Computed values

When N on O's site in Dy2O3 in Ia-3 (with the pure elements as reservoirs) is calculated with HSE (remark: the guest's 4f shell is frozen; not checked against measurements), the formation energy with Fermi level in mid gap is 5.42 eV, the most stable charge with Fermi level in mid gap is -1 e, the formation energy with Fermi level at valence band top (charge +3) is 1.28 eV, the formation energy with Fermi level at valence band top (charge +2) is 2.34 eV, the formation energy with Fermi level at valence band top (charge 0) is 5.78 eV and the formation energy with Fermi level at valence band top (charge -1) is 8.16 eV.
When Se on N's site in h-BN in P63/mmc (with the pure elements as reservoirs) is calculated with rev-vdW-DF2 with HSE06 band edges (remark: not converged with the cell's size; not checked against measurements), the formation energy with Fermi level in mid gap is 6.36 eV and the most stable charge with Fermi level in mid gap is 1 e.
When Ga on Mg's site in MgO in Fm-3m (with the pure elements as reservoirs) is calculated with HSE (remark: a lower state may be missing; not checked against measurements), the formation energy with Fermi level in mid gap is 2.38 eV, the most stable charge with Fermi level in mid gap is 1 e, the formation energy with Fermi level at valence band top (charge +1) is -0.89 eV and the formation energy with Fermi level at valence band top (charge -1) is 10.48 eV.
When the point defect Mn(Si) in zinc-blende Ge0.5Si0.5 (μi = μi(pure element) for every species) is calculated with rev-vdW-DF2 with HSE06 band edges (remark: not checked against measurements), the formation energy with Fermi level in mid gap is 1.72 eV and the most stable charge with Fermi level in mid gap is 0.00 e.
When the point defect Cr(Cd) in zinc-blende CdS in F-43m (μi = μi(pure element) for every species) is calculated with rev-vdW-DF2 with HSE06 band edges (remark: not checked against measurements), the formation energy with Fermi level in mid gap is 0.77 eV and the most stable charge with Fermi level in mid gap is 1 e.
When the point defect Au(Zr) in ordered Hf0.5Zr0.5O2 in P21 (ordered compound, μi set to the pure elements) is calculated with HSE (remark: a hybrid suits this metal reservoir poorly; not checked against measurements), the formation energy with Fermi level in mid gap is 11.61 eV, the most stable charge with Fermi level in mid gap is -1 e, the formation energy with Fermi level at valence band top (charge +1) is 11.69 eV, the formation energy with Fermi level at valence band top (charge 0) is 13.02 eV, the formation energy with Fermi level at valence band top (charge -1) is 14.48 eV and the formation energy with Fermi level at valence band top (charge -2) is 17.45 eV.
When the point defect P(N) in AlN (μi = μi(pure element) for every species) is calculated with HSE (remark: not checked against measurements), the formation energy with Fermi level in mid gap is 4.22 eV, the most stable charge with Fermi level in mid gap is 0.00 e, the formation energy with Fermi level at valence band top (charge +2) is 2.73 eV, the formation energy with Fermi level at valence band top (charge +1) is 3.29 eV and the formation energy with Fermi level at valence band top (charge 0) is 4.22 eV.
We ran rev-vdW-DF2 with HSE06 band edges on vanadium at the Si position in sinoite (Si2ON2) (μi = μi(pure element) for every species) (remark: not checked against measurements) and found that its formation energy with Fermi level in mid gap is 1.97 eV and its most stable charge with Fermi level in mid gap is 0.00 e.